Calculated properties

Compound & Case & Functional & Remark & ΔBE_initial(Ti 2p3/2) vs. substrate peak [eV] \\
\hline
chlorinated rutile TiO2(110), with 2.6 terminal Cl and 2.6 bridging Cl per nm² & surface Ti atom (bonded to 5 O, and to Br of the adsorbate; 2.4 Å below the adsorbate-free surface's top heavy atom) beside reacted HBr (split into Br (on Ti) and H (on O)), surface coverage 0.87 nm⁻² & r²SCAN ΔSCF on r²SCAN+rVV10 geometries & its lab check passed, but had no case like this; the substrate's Ti line converged slowly; other products may be lower; less sure for a transition metal in a compound & -0.06 \\